First-principles data

We ran r²SCAN+rVV10 on a surface Ru atom (bonded to H and 9 Ru; 1.2 Å below the adsorbate-free surface's top heavy atom) beside reacted Sn(NMe2)4 (split into C6H18N3Sn (on Ru) and C2H6N (on Ru)) on Ru(0001)-(2×2) with 0.25 ML of O in hcp sites (areal coverage of 0.99 per square nanometer) (remark: other products may be lower) and found that its bond length Ru-H is 1.98 Å, its shortest bond length Ru-Ru is 2.57 Å and its longest bond length Ru-Ru is 2.71 Å.